Computed values

Q: What does PBEsol ΔSCF on HSE06 geometries give for a Si atom (bonded to 2 O at 1.64 to 1.66 Å, 1 C at 1.87 Å and 1 Si at 2.51 Å; 1.5 Å from the defect's centre; 0.4 Å into the amorphous SiO2 from the interface) at an O vacancy (charge 0; 0.3 Å into the amorphous SiO2 from the interface) in a stack of SiO₂/4H-SiC(11̄00) (remark: atoms' shifts narrowly missed their lab check; one small model of the interface; the frozen core made Si's shifts 12% too large in test molecules; includes this model's interface dipole)?
A: The Si 2p XPS chemical shift from the mean binding energy in the defect-free 4H-SiC interior is 0.81 eV, the initial-state term of the Si 2p XPS chemical shift, measured from the mean peak position within the 4H-SiC of the defect-free model is 0.54 eV and the Si 2p binding energy shift due to final-state effects, relative to the average inside the 4H-SiC with the defect absent is 0.27 eV.

Task: estimate the r²SCAN on HSE06 geometries result for a substitutional In dopant in diamond (C) (charge 0, spin 1/2, about C3v symmetry, nucleus: C with 4 C at 1.52 to 1.55 Å, 5.41 Å from the atom with the most spin, mean of 3 alike).
Answer: N↑ − N↓ in the atom's Voronoi cell 0.009 electrons

Task: estimate the DD-RSH-CAM result for a Nb dopant on an Al site in B3 AlP (remark: less sure for a partly filled d or f shell).
Answer: transition level ε(2+/+) measured from the VBM 0.41 eV, transition level ε(2+/+) measured down from the CBM 2.08 eV, transition level ε(+/0) measured from the VBM 1.05 eV and transition level ε(+/0) measured down from the CBM 1.44 eV

Task: estimate the DFT-HSE06 result for an added S atom (bonded to 3 O at 1.50 to 1.51 Å and 1 In at 2.68 Å; 2.2 Å into the amorphous HfO2 from the interface) at an O vacancy with added S (charge +6; 2.2 Å into the amorphous HfO2 from the interface) in a stack of a-HfO₂ on a-In₂O₃ (remark: one small model of the interface; includes a wider rearrangement of the stack).
Answer: q_IAO(S) in the ground state 1.81 e

Task: estimate the DFT-PBEsol result for an isolated Ni adatom at the B-type step (triangular microfacet) on Mg(0001) (remark: the adatom is metastable, as it's lower once it enters or rearranges the surface).
Answer: energy change on moving from the terrace to the foot of the step -0.958 eV

Task: estimate the G0W0@ωB97X-D3(BJ)//ωB97X-D3(BJ) result for gaseous MoFCl3 (name: trichlorofluoromolybdenum) (remark: not checked against measurements).
Answer: ionisation energy of occupied level 1, counted from the highest, degenerate levels grouped 9.4 eV, ionisation energy of occupied level 2, counted from the highest, degenerate levels grouped 11.9 eV, ionisation energy of occupied level 3, counted from the highest, degenerate levels grouped 12.2 eV, ionisation energy of occupied level 4, counted from the highest, degenerate levels grouped 12.5 eV, ionisation energy of occupied level 5, counted from the highest, degenerate levels grouped 13.1 eV and ionisation energy of occupied level 6, counted from the highest, degenerate levels grouped 13.7 eV

Q: What does HSE06 on r²SCAN geometries give for undissociated screw dislocation with interstitial V at its core, in Si in Fd3̄m (Burgers vector 1/2⟨110⟩, line along ⟨110⟩, core structure: glide set, reconstructed with a double period, one defect per 15.4 Å of line) (remark: the same calculation in r2SCAN missed its lab check; the clean core has a lower form, which was corrected for)?
A: The binding energy to the dislocation (positive = attractive) at a Fermi level 0.22 eV above the VBM is 0.27 eV and the binding energy to the dislocation (positive = attractive) at a Fermi level 0.95 eV above the VBM is 0.76 eV.

Task: estimate the rev-vdW-DF2 result for an ordered monolayer of the amine C10H6F17N (R-NH2 → RNH2*, R = 1H,1H,2H,2H-perfluorodecyl) on clean rutile SnO₂(110) (molecular coverage 2.33 nm⁻², 1 per periodic cell) (remark: this kind of calculation missed its lab check; sensitive to the slab's thickness).
Answer: ML thickness (top atom of uncoated substrate to top atom of film, leaving out H) 9.2 angstrom

Task: estimate the G0W0@ωB97X-D3(BJ)//ωB97X-D3(BJ) result for gaseous PbMe2 (name: dimethyllead).
Answer: ionisation energy of occupied level 1, counted from the highest, degenerate levels grouped 8.1 eV

Task: estimate the PBEsol on HSE06 geometries result for a Ca dopant on an Al site adjacent to a Li dopant on an Al site in 2H-AlN (charge -2, spin 1/2, about Cs symmetry, nucleus: Ca with 5 N at 2.16 to 2.78 Å, part of the defect, 2.16 Å from the atom with the most spin).
Answer: quadrupole coupling constant e²qQ/h of ⁴³Ca 1.88 MHz and N↑ − N↓ in the atom's Voronoi cell 0.040 electrons

Task: estimate the r²SCAN+rVV10 result for the band of the Hf-O stretch of OH bonded to Hf (one mode per cell) at the reacting site after the step O-Hf(C5H5)(NMe2)(OH)* + H2O → O-Hf(C5H5)(OH)2* + HNMe2 (earlier: HfCp(NMe2)3 binds at O-H and loses NMe2 as HNMe2, then H2O replaces the grafted group's NMe2 with OH, releasing HNMe2) on (101) surface of α-cristobalite SiO₂ with 4.9 Q³ silanols/nm² (computational cell 1.6 nm² in area) (remark: the product may have lower forms; less sure, as it couples to atoms that were held).
Answer: contribution of the assigned motion to the band 72 %

Task: estimate the DFT-r2SCAN result for an O atom (bonded to 2 In and 1 Ga; 3.38 Å from the defect) at an O vacancy holding two H (charge +2; as one H on metal and a hydroxyl; the missing O was bonded to 2 In and 1 Ga; nearest metals Ga at 1.9 Å, In at 2.3 Å, In at 2.4 Å, In at 3.4 Å and Ga at 3.5 Å) in a-In-Ga-O (cation ratio In:Ga = 1:2) (remark: such values missed their lab check; a learned potential made the glass; includes a lasting rearrangement of the glass).
Answer: ¹⁷O quadrupole coupling constant (C_Q) 6.45 MHz and asymmetry η_Q of the quadrupole coupling tensor 0.12